First-principles data

[HSE06] monoclinic O2Zr, substitutional vanadium on the Zr site, charge -1, spin 1, about C1 symmetry, nucleus: O with 2 Zr at 2.03 to 2.05 Å and 1 V at 2.05 Å, 2.05 Å from the atom with the most spin: ¹⁷O HFC principal value A_ii (lowest in magnitude) = 0.65 MHz, intermediate-magnitude principal value of the ¹⁷O hyperfine tensor = -1.19 MHz, principal component of A(¹⁷O) with the largest absolute value = 2.80 MHz, core correction A_1c to the ¹⁷O Fermi-contact hyperfine coupling = -0.45 MHz
[HSE06] rutile SnO2 (P42/mnm), Al on Sn's site next to In on Sn's site, charge -1, spin 1/2, about Cs symmetry, nucleus: O with 1 Al at 1.95 Å and 2 Sn at 2.05 to 2.06 Å, 2.68 Å from the atom with the most spin, mean of 2 alike: ¹⁷O HFC principal value A_ii (lowest in magnitude) = 1.00 MHz, intermediate-magnitude principal value of the ¹⁷O hyperfine tensor = 1.14 MHz, principal component of A(¹⁷O) with the largest absolute value = -13.9 MHz, core correction A_1c to the ¹⁷O Fermi-contact hyperfine coupling = 3.98 MHz
[HSE06] alpha-quartz O2Si (P3_221), Na at an interstitial site next to substitutional Ge on the Si site, charge 0, spin 1/2, about C1 symmetry, nucleus: O with 1 Si at 1.59 Å and 1 Ge at 1.82 Å, 1.82 Å from the atom with the most spin (remark: this charge is never the stable one): ¹⁷O HFC principal value A_ii (lowest in magnitude) = -99.1 MHz, intermediate-magnitude principal value of the ¹⁷O hyperfine tensor = -99.7 MHz, principal component of A(¹⁷O) with the largest absolute value = -182 MHz, core correction A_1c to the ¹⁷O Fermi-contact hyperfine coupling = 21.2 MHz
[HSE06] MgO, substitutional Pt on the Mg site, charge -1, spin 1/2, about D4h symmetry, nucleus: O with 5 Mg at 1.89 to 2.08 Å, 2.45 Å from the atom with the most spin, mean of 2 alike: ¹⁷O HFC principal value A_ii (lowest in magnitude) = 14.9 MHz, intermediate-magnitude principal value of the ¹⁷O hyperfine tensor = 14.9 MHz, principal component of A(¹⁷O) with the largest absolute value = 18.9 MHz, core correction A_1c to the ¹⁷O Fermi-contact hyperfine coupling = -1.60 MHz
[HSE06] 4H-CSi (P6_3mc), substitutional S on the C site next to substitutional O on the C site, 4H polytype, charge +1, spin 1/2, on the hexagonal site of C and the hexagonal site of C, about C1 symmetry, nucleus: O with 3 Si at 1.77 to 1.87 Å, part of the defect, 1.81 Å from the atom with the most spin (remark: probably depends on the cell's size; sensitive to the k-mesh): ¹⁷O HFC principal value A_ii (lowest in magnitude) = -93.7 MHz, intermediate-magnitude principal value of the ¹⁷O hyperfine tensor = -94.6 MHz, principal component of A(¹⁷O) with the largest absolute value = -98.7 MHz, core correction A_1c to the ¹⁷O Fermi-contact hyperfine coupling = -1.42 MHz
[HSE06] β-Ga2O3 (C2/m), substitutional Zn on the Ga site next to substitutional Si on the Ga site, charge +1, spin 1/2, on the Ga site with 4 O at a mean 1.84 Å and the Ga site with 4 O at a mean 1.84 Å, about C1 symmetry, nucleus: O with 2 Ga at 1.91 to 2.03 Å and 1 Zn at 2.02 Å, with the most spin: ¹⁷O HFC principal value A_ii (lowest in magnitude) = 43.2 MHz, intermediate-magnitude principal value of the ¹⁷O hyperfine tensor = 43.7 MHz, principal component of A(¹⁷O) with the largest absolute value = -295 MHz, core correction A_1c to the ¹⁷O Fermi-contact hyperfine coupling = 97.1 MHz
[HSE06] HfZrO4 (Pc), Al on Zr's site next to Y on Hf's site, polar orthorhombic phase, Hf and Zr in alternate (001) planes, charge -1, spin 1/2, about C1 symmetry, nucleus: O with 1 Al at 1.92 Å, 1 Zr at 2.40 Å and 1 Y at 2.43 Å, with the most spin (remark: this charge is never the stable one): ¹⁷O HFC principal value A_ii (lowest in magnitude) = 73.4 MHz, intermediate-magnitude principal value of the ¹⁷O hyperfine tensor = 74.8 MHz, principal component of A(¹⁷O) with the largest absolute value = -297 MHz, core correction A_1c to the ¹⁷O Fermi-contact hyperfine coupling = 106 MHz
[HSE06] tetragonal O3SrTi (I4/mcm), substitutional Mn on the Ti site, charge -2, spin 5/2, about Ci symmetry, nucleus: O with 1 Ti at 1.81 Å, 1 Mn at 2.08 Å and 4 Sr at 2.66 to 2.85 Å, 2.08 Å from the atom with the most spin, mean of 6 alike (remark: some of the distortion may be the host's own): ¹⁷O HFC principal value A_ii (lowest in magnitude) = -8.70 MHz, intermediate-magnitude principal value of the ¹⁷O hyperfine tensor = -8.80 MHz, principal component of A(¹⁷O) with the largest absolute value = -11.7 MHz, core correction A_1c to the ¹⁷O Fermi-contact hyperfine coupling = 0.33 MHz